Within r2SCAN, Sr2PdAu3Ge4 (Ibam, no. 72) (ordering with Ibam symmetry, 25% of pairs unlike) is found to have a ΔEf of -0.58 eV per atom.

Pb8Se7Te (C2/m) was studied in PBEsol, where its ΔEf equals -0.51 eV per atom.

Within PW91, Hf2NbMoSi4 (Pmmm, no. 47) (remark: doubtful: it includes the strain energy of another functional's geometry) is found to have a ΔEf of -0.26 eV per atom.

Within optB88-vdW, WMo2ReS8 (Pmm2, no. 25) (remark: doubtful: it includes the strain energy of another functional's geometry) is found to have a ΔEf of -0.95 eV per atom.

Pb2TiMnO6 (Fm-3m, no. 225) was studied in PBEsol (remark: not the ground state), where its ΔEf equals -1.95 eV per atom.

ordered Hf0.5Ti0.5Si0.5Ge0.5 (Pmm2, no. 25) was studied in PET-OMAD-S (machine-learned potential), where its ΔEf equals -0.53 eV per atom.

Within PBEsol, Mo3ReSe8 (Pmm2, no. 25) (remark: doubtful: it includes the strain energy of another functional's geometry) is found to have a ΔEf of -0.58 eV per atom.

NbSi3C2Ge2 (Amm2, no. 38) was studied in PBEsol, where its ΔEf equals 0.28 eV per atom.

TaVCN (P31m, no. 157) was studied in r2SCAN (remark: doubtful: it includes the strain energy of another functional's geometry), where its ΔEf equals -0.75 eV per atom.

ordered In0.5Al1.5O3 (R3, no. 146) was studied in PBE, where its ΔEf equals -2.60 eV per atom.

Au4InAg (R3) was studied in PBE+D3(BJ) (remark: doubtful: it includes the strain energy of another functional's geometry), where its ΔEf equals -0.10 eV per atom.

IrPt (R-3m, no. 166) was studied in PBEsol, where its ΔEf equals 0.09 eV per atom.

CaTlAlN2 (Cm, no. 8) was studied in PBEsol, where its ΔEf equals -0.55 eV per atom.

Within revPBE, TlVC2 (R3m) is found to have a ΔEf of 0.93 eV per atom.

SnGe2C (P-6m2, no. 187) was studied in r2SCAN, where its ΔEf equals 0.46 eV per atom.

In the lab, TaC (NaCl type, Fm-3m) shows a formation enthalpy of -34.2 kcal/mol (298 K). tantalum carbide (TaC) (P-62m, no. 189) was studied in PBEsol, where its ΔEf equals -0.14 eV per atom.

Within rSCAN, MnFePt3Ni3 (P4mm, no. 99) (remark: doubtful: it includes the strain energy of another functional's geometry) is found to have a ΔEf of -0.28 eV per atom.

Within LDA, TlInAsCl (Fmmm, no. 69) is found to have a ΔEf of -0.40 eV per atom.

ZnIn2Se4 (Aem2) was studied in PBE (remark: doubtful: it includes the strain energy of another functional's geometry), where its ΔEf equals -0.58 eV per atom.

KCdLuH6 (P3m1, no. 156) was studied in r2SCAN, where its ΔEf equals -0.09 eV per atom.

Within PBE+D3(BJ), TaZrSe4 (P2/m, no. 10) is found to have a ΔEf of -1.05 eV per atom.

In the lab, AlAs (F-43m) shows a formation enthalpy of -116.3 kJ/mol (298.15 K). cubic aluminum arsenide was studied in PET-OMAD-S (machine-learned potential), where its ΔEf equals -0.43 eV per atom.

AuPdGa2 (Fm-3m, no. 225) was studied in MS2 (remark: doubtful: it includes the strain energy of another functional's geometry), where its ΔEf equals -0.35 eV per atom.

PbCuTiO4 (I4mm, no. 107) was studied in SCAN (remark: doubtful: it includes the strain energy of another functional's geometry), where its ΔEf equals -1.75 eV per atom.